Calculations on Tb3NS3 (#62) with DFT-HSE06 yield a formation energy of -2.18 eV/atom.
With DFT-r2SCAN, we obtain for Hf3Zr2Si4 (P21/c) a formation energy of -0.92 eV/atom.
Calculations on ZrSeS2 (#11) with optB86b-vdW yield a formation energy of -1.21 eV/atom.
With DFT-PBEsol, we obtain for V3TaC (#62) a formation energy of -0.35 eV/atom.